Formula & Symmetry & Case & Functional & Remark & Result \\
\hline
GaIr₄La₂Si₃ & P-4m2 & - & hybrid DFT (HSE06) & - & density of states N(E) averaged over approximately E_F ± 0.4 eV 0.454 states/eV per atom \\
AlFe₂Zn & I4/mmm & - & MS1 & - & density of states N(E) averaged over approximately E_F ± 0.4 eV 0.437 states/eV per atom; spin polarization near the Fermi level -30.70 %; largest atomic spin magnetic moment 2.124 μ_B \\
Mn₃Ru₃V₂ & R3m & neutral Va(Mn) defect (next to 3 Mn, 5 Ru and 6 V), 32-atom host supercell & DFT-PBEsol & doubtful & density of states N(E) averaged over approximately E_F ± 0.4 eV 0.870 states/eV per atom; spin polarization near the Fermi level 50.82 %; total magnetization of the cell 20.73 μ_B; largest atomic spin magnetic moment 2.984 μ_B \\
PtPd4Bi & C2/m & Pb substituting for Bi, 1 in 6 & r²SCAN+SOC & - & density of states N(E) averaged over approximately E_F ± 0.4 eV 0.732 states/eV per atom \\
As₂Ni₄Sc & P4₂/mnm & - & HISS & - & density of states N(E) averaged over approximately E_F ± 0.4 eV 0.456 states/eV per atom \\
delta-Ga₃Ni₅ & - & - & DFT (r2SCAN) & - & density of states N(E) averaged over approximately E_F ± 0.4 eV 0.452 states/eV per atom \\
PtSeTe & C2/m & S(Se) defect (site 2 of 2), 1 out of 12 & DFT (LDA) & - & density of states N(E) averaged over approximately E_F ± 0.4 eV 0.352 states/eV per atom \\
S₅TaTe₃W₃ & Pm & neutral Va(Te) defect (site 1 of 3), 24-atom host supercell & r²SCAN+rVV10 & - & density of states N(E) averaged over approximately E_F ± 0.4 eV 0.372 states/eV per atom \\
C₆HfNb₇Si₂ & P3m1 & - & hybrid DFT (HSE06) & - & density of states N(E) averaged over approximately E_F ± 0.4 eV 0.326 states/eV per atom \\
Cr₂Ti & Fd-3m & vanadium-on-Cr substitution, 1 out of 16 & r²SCAN-L & - & density of states N(E) averaged over approximately E_F ± 0.4 eV 0.716 states/eV per atom \\
Sr2Ca2SiGe3N4 & Pm & - & hybrid DFT (HSE06) & - & density of states N(E) averaged over approximately E_F ± 0.4 eV 0.156 states/eV per atom \\
MoNTa & P4/nmm & - & PBEsol+SOC & - & density of states N(E) averaged over approximately E_F ± 0.4 eV 0.280 states/eV per atom \\
PdAl & P213 & V substituting for Pd, 6.25% V & HSE12s & - & density of states N(E) averaged over approximately E_F ± 0.4 eV 0.197 states/eV per atom; spin polarization near the Fermi level 5.72 %; total magnetization of the cell 3.016 μ_B; largest atomic spin magnetic moment 2.562 μ_B \\
BCaCuNi₃ & P6/mmm & Cd(Cu) defect, 1 out of 6 & DFT (r2SCAN) & - & density of states N(E) averaged over approximately E_F ± 0.4 eV 0.367 states/eV per atom \\
1T-hafnium(IV) telluride & P-3m1 & Zn(Hf) defect, 1 out of 9 & HSEsol & - & density of states N(E) averaged over approximately E_F ± 0.4 eV 0.250 states/eV per atom \\
Ru₄Ti₅W & P4/mmm & neutral Va(W) defect, 40-atom host supercell & hybrid DFT (HSE06) & - & density of states N(E) averaged over approximately E_F ± 0.4 eV 0.329 states/eV per atom \\
Pd2CuAl3 & P-3m1 & neutral Pd-on-Cu antisite, 36-atom cell & N12 & - & density of states N(E) averaged over approximately E_F ± 0.4 eV 0.236 states/eV per atom \\
Ta8Nb2C5 & P-1 & - & hybrid DFT (HSE06) & - & density of states N(E) averaged over approximately E_F ± 0.4 eV 0.220 states/eV per atom \\
BCu₂Rh₄Sc₂ & I4/mmm & Ga(B) defect, 1 out of 4 & HISS & - & density of states N(E) averaged over approximately E_F ± 0.4 eV 0.181 states/eV per atom \\
La3Pt2 & R-3 & - & DFT-PBEsol & - & density of states N(E) averaged over approximately E_F ± 0.4 eV 0.956 states/eV per atom \\
B2 CoTi & - & Au(Ti) defect, 1 out of 16 & DFT (r2SCAN) & - & density of states N(E) averaged over approximately E_F ± 0.4 eV 0.545 states/eV per atom; spin polarization near the Fermi level 62.52 %; total magnetization of the cell 12.49 μ_B; largest atomic spin magnetic moment 1.399 μ_B \\
AlIn₂Zr₃ & P4/mmm & neutral Al(Zr) defect (next to 8 In and 4 Zr), 24-atom host supercell & WC & - & density of states N(E) averaged over approximately E_F ± 0.4 eV 0.634 states/eV per atom \\
ErPdSb & F-43m & - & hybrid DFT (HSE06) & - & density of states N(E) averaged over approximately E_F ± 0.4 eV 0.032 states/eV per atom; spin polarization near the Fermi level 12.04 %; largest atomic spin magnetic moment 3.019 μ_B \\
WRu4Al3 & I4/mmm & neutral W vacancy, 32-atom cell & hybrid DFT (HSE06) & - & density of states N(E) averaged over approximately E_F ± 0.4 eV 0.468 states/eV per atom \\
CGaV₂ MAX phase & - & Mg(V) defect, 1 out of 16 & DFT-PBEsol & - & density of states N(E) averaged over approximately E_F ± 0.4 eV 0.538 states/eV per atom \\
Fe₂Pt₉Sc & P4/mmm & - & DFT (r2SCAN) & not the ground state & density of states N(E) averaged over approximately E_F ± 0.4 eV 0.683 states/eV per atom; spin polarization near the Fermi level -9.26 %; largest atomic spin magnetic moment 3.643 μ_B \\
ordered PtS₀.₂Se₀.₈Te & P3m1 & Br(Se) defect (site 4 of 4), 1 out of 12 & HSE06+D3(BJ) & - & density of states N(E) averaged over approximately E_F ± 0.4 eV 0.295 states/eV per atom \\
Cu₆PdPt & P4/mmm & neutral Cu(Pd) defect, 32-atom host supercell & DFT (r2SCAN) & - & density of states N(E) averaged over approximately E_F ± 0.4 eV 0.350 states/eV per atom \\
GeZr₃ & P1 & - & r²SCAN+D3(BJ)-ATM & - & density of states N(E) averaged over approximately E_F ± 0.4 eV 0.914 states/eV per atom \\
Al₂CuIr & Fm-3m & neutral Ir(Cu) defect, 32-atom host supercell & optB88-vdW & - & density of states N(E) averaged over approximately E_F ± 0.4 eV 0.321 states/eV per atom \\
Ga₄PdPt₃Y₂ & C222 & Al(Ga) defect (site 2 of 3), 1 out of 12 & r²SCAN+rVV10 & - & density of states N(E) averaged over approximately E_F ± 0.4 eV 0.505 states/eV per atom \\
BiGa₃ & P4mm & - & hybrid DFT (HSE06) & doubtful & density of states N(E) averaged over approximately E_F ± 0.4 eV 0.410 states/eV per atom \\